Task: estimate the r²SCAN result for hexagonal HfTaNb$_4$N$_6$ (space group P$\bar{6}$m2).
Answer: average DOS within approximately ±0.4 eV of the Fermi level 0.230 states/eV per atom

Q: What does vdW-DF3-opt1 give for hexagonal Ti$_4$ZnInO$_2$ (space group P$\bar{6}$m2) (+2.4% biaxial strain in the (10-10) plane)?
A: The atomic volume is 13.8 A^3/atom.

Q: What does AM05 give for Nb2Co3Rh3 (space group Fmmm) (remark: doubtful: it includes the strain energy of another functional's geometry)?
A: The ΔH$_f$ is -0.31 eV per atom.

Task: estimate the HSE06 result for MgIn2Se4 (space group Fd-3m).
Answer: lowest zone-center optical phonon frequency (negative if imaginary) 42.06 cm^-1

Q: What does evGW@r²SCAN give for NaLi2LaP2 (space group P-3m1)?
A: The calculated band gap E$_g$ is 1.48 eV.

Q: What does HSE06 give for monoclinic Cu$_2$HgSiSeS$_2$Te (space group Cm) (-0.5% uniaxial strain along [100])?
A: The a-axis length is 8.134 Å, the lattice parameter b is 8.067 Å, the c is 6.754 Å, the mass per unit volume is 5.799 g/cm³, the mean nearest-neighbour distance is 2.315 Å and the d$_{min}$(Se–first shell) is 2.295 Å.

Q: What does Stillinger-Weber (force field) give for rhombohedral Cd$_2$Hg$_2$ZnS$_5$ (space group R3m) (+1.5% biaxial strain in the (0001) plane, other dimensions held) (remark: without LO-TO splitting)?
A: The highest-frequency Γ mode without LO–TO splitting is 427 cm^-1.

Task: estimate the r²SCAN result for VO3 (space group P6322).
Answer: mass per unit volume 3.666 g/cm³, mean nearest-neighbour distance 1.843 Å, a-axis length 4.892 Å, c 4.325 Å and mean bond length between the V site and its 6 nearest neighbours 1.843 Å

Task: estimate the PBEsol result for tetragonal HfFeGa$_5$ (space group P4/mmm).
Answer: stiffness matrix element C33 207.8 GPa, stiffness matrix element C44 65.82 GPa, Poisson's ratio (Hill) 0.283, longitudinal wave speed c$_L$ in a polycrystal 4.813 km s⁻¹, aggregate shear-wave velocity V$_S$ 2.647 km s⁻¹ and elastic Debye temperature θ$_D$ 352.1 K

Task: estimate the PBEsol result for tetragonal MoGaAs (space group P4/nmm).
Answer: lowest zone-center optical phonon frequency (negative if imaginary) 119.9 cm^-1

Q: What does TPSS give for tetragonal Hf$_4$AgCu (space group P4/mmm)?
A: The average DOS within approximately ±0.2 eV of the Fermi level is 0.521 states/eV per atom.

Task: estimate the SevenNet-l3i5 (machine-learned potential) result for rhombohedral AuRhS$_2$ (space group R$\bar{3}$m).
Answer: isotropic shear modulus μ (Hill approximation) 20.49 GPa, E$_{VRH}$ 57.72 GPa, stiffness matrix element C11 116.5 GPa, stiffness matrix element C12 74.30 GPa, stiffness matrix element C13 97.08 GPa and stiffness matrix element C33 271.1 GPa

Task: estimate the r²SCAN result for tetragonal HgInGaTe$_4$ (space group I$\bar{4}$).
Answer: conduction-band effective mass 0.11 m_e

Task: estimate the PET-OMat-S (machine-learned potential) result for orthorhombic Al$_2$Ga$_3$N$_4$P (space group Imm2).
Answer: longitudinal wave speed c$_L$ in a polycrystal 7.437 km s⁻¹, aggregate shear-wave velocity V$_S$ 4.276 km s⁻¹ and elastic Debye temperature θ$_D$ 604.1 K

Q: What does r²SCAN give for tetragonal V$_2$Mn (space group I4/mmm)?
A: The mass per unit volume is 7.155 g/cm³, the mean nearest-neighbour distance is 2.474 Å, the a-axis length is 2.875 Å, the c is 8.809 Å and the mean bond length between the V site and its 14 nearest neighbours is 2.680 Å.

Q: What does HSE06 give for monoclinic GaAlB$_2$P$_4$ (space group Pm) (-1.6% biaxial strain in the (100) plane)?
A: The atomic volume is 15.5 A^3/atom.

Q: What does PBEsol give for rhombohedral Ba$_2$HgO$_3$ (space group R$\bar{3}$m)?
A: The calculated direct gap E$_g$,dir is 2.367 eV.

Task: estimate the r²SCAN+D3(BJ) result for Ga2AlP2As (space group I-4m2) (-2.25% biaxial strain in the (001) plane).
Answer: atomic volume 20.5 A^3/atom

Q: What does HSE06 give for Co2NiGa (space group F-43m)?
A: The atomic volume is 12.1 A^3/atom.

Q: What does PBEsol give for Cs3F2Br (space group P-3m1)?
A: The elastic Debye temperature θ$_D$ is 143.7 K.

Q: What does r²SCAN give for trigonal Ga$_5$AlN$_4$P$_2$ (space group P3m1)?
A: The a-axis length is 3.381 Å, the c is 16.85 Å, the mass per unit volume is 4.913 g/cm³ and the mean nearest-neighbour distance is 2.014 Å.

Task: estimate the RS-DDH result for chalcopyrite CuBSe$_2$ (-1.5% uniaxial strain along [110]).
Answer: calculated direct gap E$_g$,dir 2.339 eV

Q: What does r²SCAN+D4 give for AlGa2PAs2 (space group I-4m2) (remark: doubtful)?
A: The conduction-band effective mass is 0.33 m_e.

Q: What does SevenNet-l3i5 (machine-learned potential) give for monoclinic Au$_3$Ag$_2$ (space group C2/m) (-2.4% biaxial strain in the (001) plane)?
A: The strain energy per atom is 5.594 meV/atom and the average of the two in-plane principal stresses (tension taken as positive) is -2.143 GPa.

Task: estimate the MACE-MPA-0 (machine-learned potential) result for cubic Rh$_4$Sn$_3$Pb$_5$ (space group P$\bar{4}$3m).
Answer: atomic volume 23.8 A^3/atom

Q: What does HSE06 give for Mo3IrAgAl3 (space group P3m1, #156)?
A: The calculated band gap E$_g$ is 0.00 eV.

Q: What does HSE06 give for AuPd (space group Pmmn) (remark: doubtful: the average over energy may be far from the value at the Fermi level itself, and can even change the other way)?
A: The average DOS within approximately ±0.2 eV of the Fermi level is 0.302 states/eV per atom and the Fermi-surface average of v$_F$ is 8.242 10⁵ m/s.

Q: What does AM05 give for tetragonal MnInAl (space group P4$_2$/mmc) (remark: not the ground state)?
A: The calculated band gap E$_g$ is 0.00 eV.

Q: What does PBEsol give for tetragonal BeHgGe$_2$As$_4$ (space group I$\bar{4}$2m)?
A: The atomic volume is 22.1 A^3/atom.

Task: estimate the DD-r²SCANH result for trigonal AlBN$_2$ (space group P3m1) (at 5 GPa).
Answer: calculated band gap E$_g$ 6.36 eV

Task: estimate the rVV10 result for MoGaOCl4 (space group C2).
Answer: atomic volume 22.9 A^3/atom

Task: estimate the N12 result for LaCuSb (space group P63mc) (on the lattice of LaPtSb).
Answer: average DOS within approximately ±0.2 eV of the Fermi level 0.820 states/eV per atom